DFT results

Task: estimate the DFT (PBEsol) result for the band of the O-H stretch of hydrogen-bonded OH bonded to Ta (one mode per cell) at the reacting site after the step Ta-O-H* + HfCl4 → Ta-O-HfCl3* + HCl (earlier: TaCl5 binds at O-H and loses Cl as HCl, then H2O replaces the grafted group's Cl with OH, releasing HCl (four times)) on α-cristobalite SiO2(101) with 4.9 single silanols per nm² (1.6 nm² cell) (remark: not checked against measurements; the product may have lower forms).
Answer: infrared intensity per cell for polarization perpendicular to the surface 160 km/mol